Computed values

ωB97X-D3(BJ) predicts that gaseous Pt(CO)2(NCMe) (name: (acetonitrile)dicarbonylplatinum) has a net Hirshfeld charge on the Pt atom of 0.10 e, a Hirshfeld charge per carbonyl ligand of -0.12 e and a Hirshfeld charge on the acetonitrile ligand of 0.15 e.

ωB97X-D3(BJ) gives gaseous Pt(CO)3(PH3)⁻ (doublet, in loosely held pieces, anion of: tricarbonyl(phosphine)platinum) a net Hirshfeld charge on the Pt atom of -0.02 e and a Hirshfeld spin density on Pt of 0.17.

ωB97X-D3(BJ) predicts that gaseous Pt(acac)2⁻ (doublet, anion of: bis(acetylacetonato)platinum) has a net Hirshfeld charge on the Pt atom of 0.36 e, a least positive Hirshfeld charge on one acetylacetonato ligand of -0.96 e, a most positive Hirshfeld charge on one acetylacetonato ligand of -0.40 e, a Hirshfeld spin density on Pt of 0.02, a lowest Hirshfeld spin population on one acetylacetonato ligand of 0.01 and a highest Hirshfeld spin population on one acetylacetonato ligand of 0.97.

ωB97X-D3(BJ) gives gaseous PtMe⁻ (singlet, anion of: methylplatinum) a net Hirshfeld charge on the Pt atom of -0.63 e and a Hirshfeld charge on the CH₃ ligand of -0.36 e.